{"compound": "wurtzite AlN", "space_group": "P63mc", "system": "Ta on Al's site, charge +1, spin 1/2, about Cs symmetry, nucleus: Al with 4 N at 1.86 to 1.90 Å, 3.2 Å from the atom with the most spin, mean of 2 alike", "method": "DD-PBE0 on HSE06 geometries", "remark": "the isotropic part lacks core polarization", "a_iso(²⁷Al) [MHz]": 21.8, "²⁷Al anisotropic hyperfine constant b (A∥ = a + 2b) [MHz]": 1.70}
{"compound": "alpha-aluminium oxide", "system": "defect pair of oxygen-site fluorine and oxygen-site nitrogen (FO–NO), charge +1, spin 1/2, about C1 symmetry, nucleus: Al with 4 O at 1.78 to 1.94 Å and 1 N at 1.88 Å, 1.88 Å from the atom with the most spin", "method": "PBEsol on HSE06 geometries", "remark": "the isotropic part lacks core polarization", "a_iso(²⁷Al) [MHz]": -26.3, "²⁷Al anisotropic hyperfine constant b (A∥ = a + 2b) [MHz]": 1.24}